{"formula": "adsorbed BH2OH on Ru(0001)", "xc": "optB88-vdW//rev-vdW-DF2", "remark": "the same calculation in rev-vdW-DF2 missed its lab check", "adsorption energy, with more negative values meaning stronger binding [eV]": -1.92, "formation energy E_f with respect to gaseous BH3, H2O and H2 [eV]": -3.37}
{"formula": "NH3 on free-standing graphene", "case": "coverage 0.77 per nm², intact", "xc": "RPA@PBEsol//r2SCAN+rVV10", "E_ad (negative values indicate attraction to the surface) [eV]": -0.11}
{"formula": "CH3CH2OH(ads) on CH2CHCHCH2-precovered Mo(110) with a CH2CHCHCH2 areal density of 1.8 × 10^14 cm⁻²", "case": "1.12 nm² cell", "xc": "rev-vdW-DF2", "remark": "this method missed its lab check on clean surfaces", "adsorption energy, with more negative values meaning stronger binding [eV]": -0.82, "adsorption energy difference from the bare surface (positive if weaker) [eV]": 0.10}
{"formula": "EtNH2 adsorbed on Si(100)-(2×1), with one Cl on each dimer atom", "case": "coverage 0.85 per nm², intact", "xc": "r2SCAN+rVV10", "remark": "not checked against measurements", "E_ad (negative values indicate attraction to the surface) [eV]": -0.48}
{"formula": "InMe3 adsorbed on α-cristobalite SiO2(101) with 2.4 OSiMe3 and 2.4 OH per nm²", "case": "coverage 0.61 per nm², intact", "xc": "RPA+rSE@PBEsol//r2SCAN+rVV10", "remark": "not checked against measurements; distant slab atoms move, so it may depend on the cell's size; one of several forms of this termination", "E_ad (negative values indicate attraction to the surface) [eV]": -0.67}
{"formula": "WF6 adsorbed on fluorinated bixbyite In2O3(111) with 3.4 bridging F per nm²", "case": "coverage 0.56 per nm², intact", "xc": "rev-vdW-DF2//r2SCAN+rVV10", "remark": "not checked against measurements; at best metastable, as a reacted form is lower in r2SCAN+rVV10; a bond of the surface opens", "E_ad (negative values indicate attraction to the surface) [eV]": -0.87}
{"formula": "SF4 adsorbed on the hydroxylated anatase TiO2 (001) surface (4.7 terminal OH nm⁻²)", "case": "coverage 0.78 per nm², intact", "xc": "r2SCAN+rVV10", "remark": "not checked against measurements; the real surface's reconstruction is left out; at best metastable, as a reacted form is lower in r2SCAN+rVV10", "E_ad (negative values indicate attraction to the surface) [eV]": -0.56}
{"formula": "ZnMe2 adsorbed on bare monoclinic ZrO2(-111)", "case": "coverage 0.75 per nm², intact", "xc": "ωB97M-V//r2SCAN+rVV10", "remark": "not checked against measurements", "E_ad (negative values indicate attraction to the surface) [eV]": -1.22}